First-principles data

## wurtzite GaN in P63mc, P on N's site next to P on N's site, charge +1, spin 1/2, about Cs symmetry, nucleus: Ga with 3 N at 1.92 to 1.93 Å and 1 P at 2.23 Å, 2.23 Å from the atom with the most spin, mean of 2 alike
DD-PBE0 on HSE06 geometries results
remark: this charge is never the stable one
⁶⁹Ga quadrupole coupling constant: 10.0 MHz
∫(ρ↑ − ρ↓) dV over the atom's Voronoi cell: 0.001 electrons